Computed values

Task: estimate the PET-OMAD-S+D3(BJ) (machine-learned potential) result for CuAu-ordered InGaSb2 ((001) plane strained biaxially by -1%) (remark: without LO-TO splitting).
Answer: ω_max(Γ) 213 1/cm

Task: estimate the DFT-PBEsol result for GaAlP2 in Pmn21, no. 31 ((001) plane strained biaxially by +1.5%) (remark: without LO-TO splitting).
Answer: ω_max(Γ) 430 1/cm

Q: What does DFT-PBEsol give for LiNbO3-type LiTaO3 (uniaxially strained by +1.5% along [11-20]) (remark: without LO-TO splitting)?
A: The ω_max(Γ) is 906 1/cm.

When unstrained AlP (F-43m) is measured, the zone-centre TO phonon is 13.2 THz.
Task: estimate the PBE+D3(BJ) result for zinc-blende AlP in F-43m (+0.8% biaxial strain in the (001) plane) (remark: without LO-TO splitting).
Answer: ω_max(Γ) 444 1/cm